Simulation summary

formula  symmetry  case  functional  remark  result
tungsten molybdenum selenide (WMoSe$_4$)  P$\bar{6}$m2, No. 187  rhenium-for-tungsten substitution  r²SCAN+rVV10 with HSE06 band edges  -  (1+/0) level relative to the valence band maximum 1.06 eV; (1+/0) level's depth below the conduction band minimum 0.35 eV
Zn3BeTe4  P-43m  Zn on Te's site  hybrid DFT (HSE06)  -  (2+/1+) level relative to the valence band maximum 0.76 eV; (2+/1+) level's depth below the conduction band minimum 2.01 eV; (1+/0) level relative to the valence band maximum 0.94 eV; (1+/0) level's depth below the conduction band minimum 1.83 eV; (0/1-) level relative to the valence band maximum 1.50 eV; (0/1-) level's depth below the conduction band minimum 1.27 eV
chalcopyrite CdSiAs$_2$  -  antisite arsenic on the silicon sublattice  DD-RSH-CAM  -  (1+/0) level relative to the valence band maximum 1.16 eV; (1+/0) level's depth below the conduction band minimum 0.35 eV; (0/1-) level relative to the valence band maximum 1.30 eV; (0/1-) level's depth below the conduction band minimum 0.21 eV
pyrochlore Sc2Si2O7  Fd-3m  interstitial O  hybrid DFT (HSE06)  further charges may be stable  (0/2-) level relative to the valence band maximum 3.24 eV; (0/2-) level's depth below the conduction band minimum 2.43 eV
3C-SiC  F$\bar{4}$3m, No. 216  boron-for-silicon substitution neighboring a vacancy on the carbon sublattice  DFT (r2SCAN)  at or just beyond a band edge in HSE06  (1+/0) level relative to the valence band maximum 1.83 eV
calcium arsenide (CaAs)  P$\bar{6}$2m, No. 189  hydrogen interstitial  r²SCAN+rVV10 with HSE06 band edges  -  (0/1-) level relative to the valence band maximum 0.05 eV; (0/1-) level's depth below the conduction band minimum 0.34 eV
thulium silver selenide (TmAgSe$_2$)  P2$_1$2$_1$2$_1$, No. 19  antisite silver on the thulium sublattice  r²SCAN with HSE06 band edges  further charges may be stable; 4f levels left out  (1-/2-) level relative to the valence band maximum 0.21 eV; (1-/2-) level's depth below the conduction band minimum 1.84 eV
tetragonal zircon BiVO4  I41/amd  F on O's site  hybrid DFT (HSE06)  further charges may be stable  (1+/0) level relative to the valence band maximum 2.47 eV; (1+/0) level's depth below the conduction band minimum 1.27 eV